Computed values

[r²SCAN shifted to the HSE06 gap] RbMnNpO₆ (space group P312): RI (long-wavelength limit) = 2.05, clamped-ion dielectric permittivity ε(∞) = 4.20, index of refraction at 589 nm = 2.14, birefringence Δn at long wavelengths = 0.283, birefringence (λ = 589 nm) = 0.338, Abbe coefficient = 15
[r²SCAN+rVV10 shifted to the HSE06 gap] CeYH₂Cl₄ (space group P6̄m2): RI (long-wavelength limit) = 1.81, clamped-ion dielectric permittivity ε(∞) = 3.27, index of refraction at 589 nm = 1.83, birefringence Δn at long wavelengths = 0.108, birefringence (λ = 589 nm) = 0.118, Abbe coefficient = 48
[r²SCAN shifted to the HSE06 gap] KEuP₄O₁₂ (space group P2₁/c): RI (long-wavelength limit) = 1.57, clamped-ion dielectric permittivity ε(∞) = 2.46, index of refraction at 589 nm = 1.58, birefringence Δn at long wavelengths = 0.023, birefringence (λ = 589 nm) = 0.028, Abbe coefficient = 51
[r²SCAN+U shifted to the HSE06 gap] Fe4OF6 (space group P42/nmc): RI (long-wavelength limit) = 1.67, clamped-ion dielectric permittivity ε(∞) = 2.77, index of refraction at 589 nm = 1.69, birefringence Δn at long wavelengths = 0.032, birefringence (λ = 589 nm) = 0.035, Abbe coefficient = 38
[r²SCAN shifted to the HSE06 gap with spin–orbit coupling] NaAuO (space group I4/mmm): RI (long-wavelength limit) = 2.25, clamped-ion dielectric permittivity ε(∞) = 5.04, index of refraction at 589 nm = 2.43, birefringence Δn at long wavelengths = 0.183, birefringence (λ = 589 nm) = 0.276, direct-transition absorption onset at α = 1 × 10⁴ cm⁻¹ = 2.41 eV
[r²SCAN shifted to the HSE06 gap] K₂NaNpO₄ (space group P2/m): RI (long-wavelength limit) = 1.81, clamped-ion dielectric permittivity ε(∞) = 3.29, index of refraction at 589 nm = 1.86, birefringence Δn at long wavelengths = 0.201, birefringence (λ = 589 nm) = 0.270, Abbe coefficient = 19
[r²SCAN shifted to the HSE06 gap] Sr₂GeF₈ (space group C2/m): RI (long-wavelength limit) = 1.43, clamped-ion dielectric permittivity ε(∞) = 2.06, index of refraction at 589 nm = 1.44, birefringence Δn at long wavelengths = 0.021, birefringence (λ = 589 nm) = 0.022, Abbe coefficient = 110
[r²SCAN shifted to the HSE06 gap] FrCa(CO₃)F (space group P6̄2m): RI (long-wavelength limit) = 1.62, clamped-ion dielectric permittivity ε(∞) = 2.62, index of refraction at 589 nm = 1.63, birefringence Δn at long wavelengths = 0.098, birefringence (λ = 589 nm) = 0.103, Abbe coefficient = 67
[r²SCAN+rVV10 shifted to the HSE06 gap] RbTl2PuI6 (space group R3): RI (long-wavelength limit) = 1.94, clamped-ion dielectric permittivity ε(∞) = 3.78, index of refraction at 589 nm = 2.01, birefringence Δn at long wavelengths = 0.021, birefringence (λ = 589 nm) = 0.024, direct-transition absorption onset at α = 1 × 10⁴ cm⁻¹ = 3.27 eV
[r²SCAN+U shifted to the HSE06 gap] InVBr₂F (space group P4/mmm): RI (long-wavelength limit) = 2.22, clamped-ion dielectric permittivity ε(∞) = 4.93, index of refraction at 589 nm = 2.40, birefringence Δn at long wavelengths = 0.045, birefringence (λ = 589 nm) = 0.053, direct-transition absorption onset at α = 1 × 10⁴ cm⁻¹ = 2.26 eV
[r²SCAN+rVV10 shifted to the HSE06 gap] C₁₄H₈Br₂N₂O₂Re (space group P1̄): RI (long-wavelength limit) = 2.06, clamped-ion dielectric permittivity ε(∞) = 4.22, index of refraction at 589 nm = 2.18, birefringence Δn at long wavelengths = 0.377, birefringence (λ = 589 nm) = 0.570, direct-transition absorption onset at α = 1 × 10⁴ cm⁻¹ = 1.42 eV
[r²SCAN+rVV10 shifted to the HSE06 gap] CsNp₂Cl₆ (space group C2/m): RI (long-wavelength limit) = 1.81, clamped-ion dielectric permittivity ε(∞) = 3.28, index of refraction at 589 nm = 1.67, birefringence Δn at long wavelengths = 0.215, birefringence (λ = 589 nm) = 0.295, direct-transition absorption onset at α = 1 × 10⁴ cm⁻¹ = 1.43 eV
[r²SCAN+U shifted to the HSE06 gap] La₃MoO₇ (space group P2₁2₁2₁): RI (long-wavelength limit) = 2.20, clamped-ion dielectric permittivity ε(∞) = 4.82, index of refraction at 589 nm = 2.34, birefringence Δn at long wavelengths = 0.061, birefringence (λ = 589 nm) = 0.109, direct-transition absorption onset at α = 1 × 10⁴ cm⁻¹ = 2.18 eV
[r²SCAN+rVV10 shifted to the HSE06 gap] Ag₂InSbS₄ (space group Pmn2₁): RI (long-wavelength limit) = 2.79, clamped-ion dielectric permittivity ε(∞) = 7.79, index of refraction at 589 nm = 3.22, birefringence Δn at long wavelengths = 0.665, birefringence (λ = 589 nm) = 1.171, direct-transition absorption onset at α = 1 × 10⁴ cm⁻¹ = 2.37 eV
[r²SCAN+rVV10 shifted to the HSE06 gap] C₂H₆ClN₅O₄ (space group P1̄): RI (long-wavelength limit) = 1.65, clamped-ion dielectric permittivity ε(∞) = 2.73, index of refraction at 589 nm = 1.67, birefringence Δn at long wavelengths = 0.233, birefringence (λ = 589 nm) = 0.248, Abbe coefficient = 47
[r²SCAN shifted to the HSE06 gap] La₃ZnAlS₇ (space group P6₃): RI (long-wavelength limit) = 2.44, clamped-ion dielectric permittivity ε(∞) = 5.96, index of refraction at 589 nm = 2.57, birefringence Δn at long wavelengths = 0.095, birefringence (λ = 589 nm) = 0.110, Abbe coefficient = 15
[r²SCAN+rVV10 shifted to the HSE06 gap] C₁₈H₇F₅ (space group C2/c): RI (long-wavelength limit) = 2.07, clamped-ion dielectric permittivity ε(∞) = 4.27, index of refraction at 589 nm = 2.48, birefringence Δn at long wavelengths = 1.159, birefringence (λ = 589 nm) = 1.890, direct-transition absorption onset at α = 1 × 10⁴ cm⁻¹ = 2.54 eV
[r²SCAN+rVV10 shifted to the HSE06 gap] Tl₅ICl₄ (space group C2/m): RI (long-wavelength limit) = 2.19, clamped-ion dielectric permittivity ε(∞) = 4.81, index of refraction at 589 nm = 2.32, birefringence Δn at long wavelengths = 0.006, birefringence (λ = 589 nm) = 0.007, Abbe coefficient = 12
[r²SCAN shifted to the HSE06 gap] Cs3KTe2O8 (space group P-3m1): RI (long-wavelength limit) = 1.67, clamped-ion dielectric permittivity ε(∞) = 2.78, index of refraction at 589 nm = 1.69, birefringence Δn at long wavelengths = 0.035, birefringence (λ = 589 nm) = 0.038, Abbe coefficient = 39
[r²SCAN shifted to the HSE06 gap] MgMnSe₂ (space group R3̄m): RI (long-wavelength limit) = 2.63, clamped-ion dielectric permittivity ε(∞) = 6.90, index of refraction at 589 nm = 2.82, birefringence Δn at long wavelengths = 0.008, birefringence (λ = 589 nm) = 0.016, direct-transition absorption onset at α = 1 × 10⁴ cm⁻¹ = 2.90 eV
[r²SCAN+U shifted to the HSE06 gap] Li₃VF₆ (lithium hexafluorovanadate(III)) (space group Pna2₁): RI (long-wavelength limit) = 1.46, clamped-ion dielectric permittivity ε(∞) = 2.13, index of refraction at 589 nm = 1.47, birefringence Δn at long wavelengths = 0.027, birefringence (λ = 589 nm) = 0.028, Abbe coefficient = 79
[r²SCAN shifted to the HSE06 gap] AlThSbO₆ (space group P312): RI (long-wavelength limit) = 1.88, clamped-ion dielectric permittivity ε(∞) = 3.52, index of refraction at 589 nm = 1.90, birefringence Δn at long wavelengths = 0.010, birefringence (λ = 589 nm) = 0.010, Abbe coefficient = 52
[r²SCAN+rVV10 shifted to the HSE06 gap] KSrHgSb (space group F4̄3m): RI (long-wavelength limit) = 3.85, clamped-ion dielectric permittivity ε(∞) = 14.9, index of refraction at 589 nm = 4.85, direct-transition absorption onset at α = 1 × 10⁴ cm⁻¹ = 1.45 eV, theoretical offset of the absorption onset above the band gap = 0.08 eV, direct-transition absorption onset at α = 10 × 10⁴ cm⁻¹ = 1.53 eV
[r²SCAN+rVV10 shifted to the HSE06 gap] C₁₂H₁₂Br₂CdN₂ (space group C2/c): RI (long-wavelength limit) = 1.84, clamped-ion dielectric permittivity ε(∞) = 3.40, index of refraction at 589 nm = 1.90, birefringence Δn at long wavelengths = 0.342, birefringence (λ = 589 nm) = 0.401, Abbe coefficient = 19
[r²SCAN shifted to the HSE06 gap] Ag₂ZnSnCl₆ (space group R3): RI (long-wavelength limit) = 2.04, clamped-ion dielectric permittivity ε(∞) = 4.17, index of refraction at 589 nm = 2.12, birefringence Δn at long wavelengths = 0.023, birefringence (λ = 589 nm) = 0.026, Abbe coefficient = 19
[r²SCAN+rVV10 shifted to the HSE06 gap] BaBi₂O₄ (space group C2/m): RI (long-wavelength limit) = 2.17, clamped-ion dielectric permittivity ε(∞) = 4.69, index of refraction at 589 nm = 2.25, birefringence Δn at long wavelengths = 0.098, birefringence (λ = 589 nm) = 0.124, Abbe coefficient = 18
[r²SCAN shifted to the HSE06 gap] Ca₂SnO₄ (calcium orthostannate) (space group Pccn): RI (long-wavelength limit) = 1.85, clamped-ion dielectric permittivity ε(∞) = 3.42, index of refraction at 589 nm = 1.88, birefringence Δn at long wavelengths = 0.019, birefringence (λ = 589 nm) = 0.019, Abbe coefficient = 40
[r²SCAN+U shifted to the HSE06 gap] InWOF2 (space group P4/mmm): RI (long-wavelength limit) = 2.39, clamped-ion dielectric permittivity ε(∞) = 5.72, index of refraction at 589 nm = 2.78, birefringence Δn at long wavelengths = 0.219, birefringence (λ = 589 nm) = 0.168, direct-transition absorption onset at α = 1 × 10⁴ cm⁻¹ = 1.85 eV
[r²SCAN+rVV10 shifted to the HSE06 gap] C₁₇H₁₆HgO₂S₂ (space group P2₁): RI (long-wavelength limit) = 1.97, clamped-ion dielectric permittivity ε(∞) = 3.87, index of refraction at 589 nm = 2.09, birefringence Δn at long wavelengths = 0.118, birefringence (λ = 589 nm) = 0.117, Abbe coefficient = 7.7
[r²SCAN shifted to the HSE06 gap] cubic perovskite CsCdF3 (space group Pm-3m): RI (long-wavelength limit) = 1.57, clamped-ion dielectric permittivity ε(∞) = 2.46, index of refraction at 589 nm = 1.58, Abbe coefficient = 73, direct-transition absorption onset at α = 1 × 10⁴ cm⁻¹ = 6.72 eV, theoretical offset of the absorption onset above the band gap = 1.30 eV
[r²SCAN+U shifted to the HSE06 gap] Na₃CoGa₃O₈ (space group R3̄m): RI (long-wavelength limit) = 1.97, clamped-ion dielectric permittivity ε(∞) = 3.89, index of refraction at 589 nm = 2.06, birefringence Δn at long wavelengths = 0.192, birefringence (λ = 589 nm) = 0.238, Abbe coefficient = 13
[r²SCAN shifted to the HSE06 gap] K₆U₅V₂O₂₃ (space group P2₁/c): RI (long-wavelength limit) = 1.89, clamped-ion dielectric permittivity ε(∞) = 3.56, index of refraction at 589 nm = 1.94, birefringence Δn at long wavelengths = 0.085, birefringence (λ = 589 nm) = 0.089, Abbe coefficient = 23